With r²SCAN + T-matrix and Boltzmann transport, we obtain for substitutional vanadium on the In site in rhombohedral ZnInGaO<sub>4</sub> in R3m (ordered model, charge +1, 1 unpaired electron, no free-carrier scattering, 1e20 defects/cm³, averaged over directions) (remark: this method missed its lab check on dopants that give free carriers; the defect's scattering is probably a little low; leaves out scattering by the defect's spin or reorientation; the change in the bonds probably reaches beyond the atoms calculated; the real, disordered material conducts heat much less well; probably a little high, from the phonon mesh) a lattice thermal conductivity suppression (1 − κ<sub>L</sub>/κ<sub>L</sub>,0) at 300 K of 16 % and an excess thermal resistivity at 300 K of 8.0 m K/kW.

With harmonic transition-state theory on optB88-vdW//rev-vdW-DF2, we obtain for the reaction Ir(PF3)* → Ir* + PF3* on Si-terminated IrSi(011) (axes b < a < c) precovered with 16.5 Si per nm² (1.57 nm² cell) (remark: the same calculation in rev-vdW-DF2 missed its lab check on clean surfaces' barriers; the surface itself rearranges; the layer rearranges into a higher form than its reference, and a lower one may exist; only an estimate, as no saddle converged) a log10(k<sub>f</sub>/s⁻¹) at 200 °C of 0.2, a log10(k<sub>f</sub>/s⁻¹) at 300 °C of 2.6 and a log10(k<sub>f</sub>/s⁻¹) at 400 °C of 4.3.

Calculations on solid La(C17H29)2(BH4) (C17H29 has SMILES CC(C)(C)c1cc(C(C)(C)C)[c-](C(C)(C)C)c1) (molecular crystal, space group C2/c, 2 formula units per primitive cell, hypothetical packing copied from the Dy analogue) with r²SCAN-D4//rev-vdW-DF2 (remark: the same calculation in rev-vdW-DF2 missed its lab check on differences between like compounds; the molecule's bonding changes as it leaves the crystal) yield a sublimation energy at 0 K without ZPE of 122.8 kJ/mol, a sublimation enthalpy at 298 K from the static energy with a −2RT correction of 117.9 kJ/mol and a D4 dispersion correction to the static sublimation energy of 104.4 kJ/mol.

With B2GP-PLYP-D3(BJ)//ωB97X-D3(BJ), we obtain for the gas-phase DEA reaction TeCl(NiPr<sub>2</sub>) + e⁻ → Te(NiPr<sub>2</sub>)⁻ + Cl (remark: not checked against measurements) a thermochemical onset at 0 K of 1.25 eV.

With PBEsol at r²SCAN's lattice, we obtain for a pair made of substitutional Si on the Hf site and an O vacancy in ferroelectric orthorhombic HfO<sub>2</sub> (charge +2, at a 3-fold site of O, C1 symmetry, local vibrational mode: the highest of 2, mainly a stretch of O-Si) (remark: its lab check passed, but had no case like this; the structure may be metastable in r2SCAN) a harmonic vibrational frequency of 809 1/cm.

With DFT (r2SCAN), we obtain for Re dopant on the Si lattice site at the positive (interstitial) Frank partial in cubic Si in Fd-3m (Burgers vector 1/3⟨111⟩, line along ⟨110⟩, fault plane (111), core structure: 5/7 ring, with every atom fourfold, one defect per 15.4 Å of line) (remark: this method missed its lab check) an E<sub>b</sub> to the dislocation (E<sub>b</sub> > 0 attractive), E<sub>F</sub> − E<sub>VBM</sub> = 0.16 eV of 1.40 eV and an E<sub>b</sub> to the dislocation (E<sub>b</sub> > 0 attractive), E<sub>F</sub> − E<sub>VBM</sub> = 0.42 eV of 1.27 eV.

Calculations on an ordered monolayer of the phosphonic acid C4H11O3P (R-PO(OH)2 → RPO3H* + H*, R = butyl, H* on a surface anion) on clean (1-102) facet of α-phase Al<sub>2</sub>O<sub>3</sub> (2.74 molecules per nm², 2 per cell) with r²SCAN+rVV10 on rev-vdW-DF2 geometries (remark: not checked against measurements; protons moved, so the layer isn't quite the equation's product) yield a monolayer formation energy per molecule from the uncoated substrate and the vapor (negative values favorable) of -4.63 eV.

Calculations on a Ga atom (bonded to 4 O; 3.84 Å from the defect) at an O vacancy holding one H (charge +1; as H on metal; the missing O was bonded to 1 Ga and 3 Zn; nearest metals Zn at 2.0 Å, Zn at 2.0 Å, Ga at 2.1 Å, Zn at 2.1 Å and Ga at 3.2 Å) in amorphous Ga-Zn oxide (Ga:Zn = 1:1) with DFT (r2SCAN) (remark: such values missed their lab check; a learned potential made the glass) yield a C_Q(⁷¹Ga) of -13.7 MHz and a η<sub>Q</sub> of 0.69.

With HISS, we obtain for interstitial F in amorphous In-Ga-Zn-O with an In:Ga:Zn atomic ratio of 1:4:1 (at a site where it rests at charge -1 as a fluoride ion, with F bonded to Ga at 1.84 Å, Ga at 2.19 Å, Fermi level at the conduction band minimum, against ½F2) (remark: a learned potential made the glass; not checked against measurements; one site in one model; includes a lasting rearrangement of the glass) a formation energy in charge state -1 of -3.71 eV.

Calculations on a pair made of substitutional Be on the Al site and substitutional Ca on the Al site in AlN (charge -1, spin 1/2, about C1 symmetry, nucleus: N with 1 Be at 1.80 Å and 3 Al at 1.88 to 1.89 Å, 2.62 Å from the atom with the most spin) with r²SCAN on HSE06 geometries (remark: in a test radical the isotropic part was over 25% off the all-electron value) yield an isotropic hyperfine parameter A<sub>iso</sub> of ¹⁴N of 17.3 MHz and a ¹⁴N dipolar HFCC A<sub>dip</sub> (A∥ = A<sub>iso</sub> + 2A_dip) of 6.44 MHz.

Calculations on an O vacancy holding one H (charge 0; as H on metal; the missing O was bonded to 3 Ga and 1 Zn; nearest metals Ga at 1.6 Å, Ga at 1.9 Å, Ga at 2.0 Å, Zn at 2.6 Å and Ga at 3.5 Å) in amorphous Ga-Zn mixed oxide with a molar Ga-to-Zn ratio of 5:1 with hybrid DFT (HSE06) (remark: not checked against measurements; a learned potential made the glass) yield an energy with respect to the mean of the two adjacent charge states (positive means this state is never stable) of 0.66 eV.

With RPBE//r²SCAN+rVV10, we obtain for the reaction HF(g) → F(surface) + 1/2 H2(g) on Ir(100) slab, initially bare, with F surface coverage of 27.2 atoms per square nanometre (1.18 nm² cell) (remark: r2SCAN+rVV10 missed its lab check; a rebuilt layer, which a real surface needn't reach) a mean differential reaction energy over the range from zero to this coverage of 0.95 eV.

Calculations on one CO2 molecule in As<sub>2</sub>Se<sub>3</sub> in non-crystalline form (at one cell's lowest site, centred 2.96 Å from the nearest atom of the undisturbed glass, closest contact O to As 3.15 Å, at rest) with r²SCAN+rVV10 (remark: a learned potential made the glass) yield a q<sub>Bader</sub>(molecule) of -0.08 e, a bond length (maximum over the molecule's bonds) of 1.171 angstrom, a largest atomic displacement u<sub>max</sub> (glass atoms only) of 0.61 angstrom and a strain energy stored in the glass of 0.04 eV.

Calculations on a Mo atom (in ClMoO2; bonded to 2 O and Cl, and to O of the surface) of reacted MoO2Cl2 (split into ClMoO2 (on O and Ti) and Cl (on Ti)) on bare (110) surface of rutile TiO<sub>2</sub> (coverage 0.87 per nm²) with r²SCAN ΔSCF on r²SCAN+rVV10 geometries (remark: its lab check passed, but had no case like this; its calibration, in a metal, may not carry over; other products may be lower; less sure, as electrons probably drifted into a level that the hole pulls down; functionals disagree widely; less sure for a transition metal in a compound) yield a Mo 3d5/2 binding energy (referenced to the vacuum level of the adsorbate-free surface, calibrated to one measured line) of 238.43 eV.

Calculations on the reaction 5 Ti(N(CH3)2)4(g) + 3 SiH4(g) → Ti5Si3(s) + 20 CH3NCH2(g) + 16 H2(g) with CCSD(T) with measured sublimation enthalpies and rev-vdW-DF2's formation energy of the solid yield a reaction enthalpy ΔH at T = 298 K of 22.77 eV.

Calculations on an O atom (bonded to 3 In and 1 Ga; 3.77 Å from the defect) at an O vacancy holding one H (charge -1; as H on metal; the missing O was bonded to 1 In and 2 Ga; nearest metals Ga at 1.6 Å, Ga at 1.6 Å, In at 2.3 Å, In at 3.4 Å and Ga at 3.6 Å) in amorphous In-Ga mixed oxide with a molar In-to-Ga ratio of 1:1 with DFT (r2SCAN) (remark: not checked against measurements; a learned potential made the glass; metals trap two of the electrons, and in HSE06 such forms are almost never as stable as charge +1; without the cell's charged background, about 0.2 eV higher per unit of positive charge; with the core hole its sign may differ) yield an initial-state O 1s core-level binding energy shift relative to the O average in the defect-free film of 0.45 eV and an initial-state oxygen 1s core-electron binding energy minus that of the same atom without the defect of 0.02 eV.

With r²SCAN+rVV10//rev-vdW-DF2, we obtain for Rh(CH<sub>2</sub>CHCH<sub>2</sub>)(CO)<sub>2</sub> adsorbed on the Rh(211) surface precovered with 7.5 × 10^14 CO/cm² (1.07 nm² cell) (remark: the same calculation in rev-vdW-DF2 missed its lab check on clean surfaces; the layer rearranges into a higher form than its reference, and a lower one may exist; the slab's lower magnetic state isn't used; it binds differently on the clean surface) a change in adsorbate binding energy from the clean surface (positive = weakened, negative = strengthened) of 1.60 eV.

With DFT (r2SCAN), we obtain for cleavage on the (101) plane of TiAl3 in I4/mmm (D022 structure, cut between atomic planes 0.87 Å apart, with Al outermost on both sides) (remark: r2SCAN probably overstates the clean faces' magnetism) an unrelaxed E<sub>sep</sub> (opening δ = 0.15 Å) of 0.089 J/m², an unrelaxed E<sub>sep</sub> (opening δ = 0.3 Å) of 0.316 J/m², an unrelaxed E<sub>sep</sub> (opening δ = 0.45 Å) of 0.628 J/m², an unrelaxed E<sub>sep</sub> (opening δ = 0.6 Å) of 0.986 J/m², an unrelaxed E<sub>sep</sub> (opening δ = 0.71 Å) of 1.262 J/m² and an unrelaxed E<sub>sep</sub> (opening δ = 0.8 Å) of 1.489 J/m².

With hybrid DFT (HSE06), we obtain for wurtzite ZnO with Co on 8.33% of the cation sites (stress-free, one quasi-random Zn44Co4O48 cell, single domain) (remark: not checked against measurements) a stress-form piezoelectric constant (e33) of 1.14 C/m2, a stress-form piezoelectric constant (e31) of -0.55 C/m2, a stress-form piezoelectric constant (e15) of -0.42 C/m2 and an effective thin-film piezoelectric coefficient e<sub>31</sub>,f of -1.10 C/m2.

Calculations on interstitial Ti in HfSiO4 in I41/amd (in the lowest form on its migration path) with hybrid DFT (HSE06) (remark: depends on the cell's size; a rival form or path lies close; not checked against measurements) yield a lowest principal value of the force dipole tensor at defect charge q = +4, Fermi level at the top of the valence band (positive when it dilates the crystal) of 15.9 eV, a P<sub>2</sub> (principal elastic dipole components ordered P<sub>1</sub> ≤ P<sub>2</sub> ≤ P<sub>3</sub>, positive = expansive), q = +4, E<sub>F</sub> = E<sub>VBM</sub> of 23.9 eV and a largest eigenvalue of the defect force-dipole tensor at charge +4, with the Fermi level at the valence band edge (positive when the defect expands the lattice) of 28.2 eV.

With PW6B95-D3(BJ)//ωB97X-D3(BJ), we obtain for the reactant complex of the gas-phase protolysis Ir(acac)(cod) + CH3CH(CH3)OH → Ir(CH3CH(CH3)O)(cod) + Hacac (singlet; Hacac: acetylacetone (enol), acac: acetylacetonate, cod: 1,5-cyclooctadiene) (remark: not checked against measurements) a H − H(separated reactants) at 298 K of -32.0 kJ/mol.

With r²SCAN+rVV10, we obtain for a ferroelectric Pca2_1 HfO<sub>2</sub>(111) film sandwiched between Ru(0001) electrodes under short-circuit conditions (6 cation planes thick, hcp Ru strained to fit the film, abrupt single-domain model, polarization counted from cubic fluorite, with 1/2 N added for each outermost cation at its top interface, polarized toward the top interface, planes counted from the interface that the polarization points away from) (remark: not checked against measurements) a Fermi-level density of states of cation layer 1 of 0.089 per eV per cation, a Fermi-level density of states of cation layer 2 of 0.0045 per eV per cation, a Fermi-level density of states of cation layer 3 of 0.00022 per eV per cation, a Fermi-level density of states of cation layer 4 of 0.00015 per eV per cation, a Fermi-level density of states of cation layer 5 of 0.0029 per eV per cation and a Fermi-level density of states of cation layer 6 of 0.059 per eV per cation.

Calculations on a freestanding Hf<sub>0.5</sub>Zr<sub>0.5</sub>O<sub>2</sub> membrane with (-111) faces and 6 cation layers, derived from the monoclinic P21/c polymorph (Hf and Zr in alternate planes, bare, doped with 2 Ga for Hf and 1 O vacancy per 44 Å² cell, dopants in the outermost cation layer) with PBEsol on r²SCAN+rVV10 geometries (remark: not checked against measurements) yield a Ga solution energy with β-Ga<sub>2</sub>O<sub>3</sub> as the Ga source and monoclinic HfO<sub>2</sub> as the sink of 0.460 eV per Ga and a change in the vacuum level difference across the slab relative to the undoped slab (surface closer to the dopants minus surface farther away) of 0.16 eV.

Calculations on the surface reaction Si<sub>2</sub>H<sub>6</sub>_ad → SiH<sub>3</sub>SiH<sub>2</sub>_ad + H_ad on Si-terminated Mo<sub>3</sub>Si(110) in the presence of 5.9 coadsorbed I per nm² (1.35 nm² cell) with optB88-vdW//rev-vdW-DF2 (remark: the same calculation in rev-vdW-DF2 missed its lab check on clean surfaces' barriers; getting through the layer probably has a higher barrier) yield an activation energy of the reverse reaction from the separately adsorbed products of 0.28 eV and an E<sub>TS</sub> − E(gas-phase reactant) of 0.32 eV.

With RPBE, we obtain for the Σ3 (111)[1-10] symmetric tilt grain boundary in CsCl-type RhAl (pulled along its normal at 0 K with the lateral lattice held, 28-site bicrystal 4.2 Å across at its narrowest with boundaries 12 Å apart, 450 eV cutoff, strain counted from the clean bicrystal's length, tension positive) a normal stress at 12% strain of 14.6 GPa.

With detailed balance with unit sticking on optB88-vdW//rev-vdW-DF2, we obtain for Al(N(CH3)2)F2 adsorbed on Al/Ru-terminated RuAl(110) (remark: the same calculation in rev-vdW-DF2 missed its lab check on binding energies) a log10 of the desorption rate constant in s⁻¹ at 200 °C of -6.1, a log10 of the desorption rate constant in s⁻¹ at 300 °C of -1.9 and a log10 of the desorption rate constant in s⁻¹ at 400 °C of 1.0.

With ωB97M-V//r²SCAN+rVV10, we obtain for the reaction GeH3SiH3(g) + H* → GeH3* + SiH4(g) (exchange with a surface group; the two bonds swap partners) at a surface Sn atom next to Ge on H-covered Ge(001)-2×1 (2.56 nm² cell) (remark: not checked against measurements; the path's product lies well above the lowest) a reverse activation barrier measured from the adsorbed final state of 1.14 eV.

Calculations on a pair made of substitutional P on the N site and a N interstitial in GaN (charge 0, spin 1/2, about Cs symmetry, nucleus: Ga with 3 N at 1.92 to 1.97 Å and 1 P at 2.18 Å, 2.18 Å from the atom with the most spin) with r²SCAN on HSE06 geometries yield a ⁶⁹Ga quadrupole coupling constant of 16.8 MHz and a local spin population from Voronoi analysis of 0.010 electrons.

Calculations on Be interstitial migration in GaAs (path: the lowest for long-range travel, charge +2) with DFT (r2SCAN) (remark: this method missed its lab check) yield a lowest principal component of the activation elastic dipole tensor, transition state minus the orientation average of the ground state (positive if the crystal expands) of -1.8 eV, a middle eigenvalue of ΔP = P<sub>saddle</sub> − ⟨P<sub>ground</sub> state⟩, with ⟨ ⟩ the average over orientations (positive for lattice expansion) of -1.8 eV and a ΔP<sub>max</sub>, largest principal elastic dipole of the transition state after subtracting the orientation-averaged ground-state dipole (positive for dilatation of the crystal) of 2.7 eV.

With r²SCAN on HSE06 geometries, we obtain for substitutional Br on the O site in bixbyite In<sub>2</sub>O<sub>3</sub> (charge +2, spin 1/2, about C1 symmetry, nucleus: In with 6 O at 2.08 to 2.30 Å, 2.3 Å from the atom with the most spin) (remark: the isotropic part lacks core polarization) a ¹¹⁵In isotropic hyperfine constant of -213 MHz and an axial hyperfine parameter b for indium-115 (with A∥ = a + 2b) of 5.54 MHz.

Calculations on an N atom (in CH3N; bonded to C, and to 3 Cu of the surface) of the adsorbed product of the step NMe2* → NMe* + CH3* (earlier: NMe2 is adsorbed alone) on uncovered (111) face of copper (coverage 1.14 per nm²) with r²SCAN ΔSCF on r²SCAN+rVV10 geometries (remark: not checked against measurements; the product may have lower forms) yield a core-level N 1s binding-energy shift (relative to N bonded to H and 2 C in gaseous HNMe2, after adding the adsorbate-free surface's work function) of -3.57 eV, an initial-state part of the N 1s shift (relative to N bonded to H and 2 C in gaseous HNMe2, after adding the adsorbate-free surface's work function) of 1.39 eV and a final-state (screening) part of the N 1s shift (relative to N bonded to H and 2 C in gaseous HNMe2, after adding the adsorbate-free surface's work function) of -4.96 eV.

With r²SCAN on PBEsol geometries, we obtain for Rh randomly substituted for Ru in hexagonal Ru in P6<sub>3</sub>/mmc (6.2 per 100 lattice sites) an estimated relative weight of Ru states in the Fermi-level PDOS of 94 % and an estimated relative weight of Rh states in the Fermi-level PDOS of 6 %.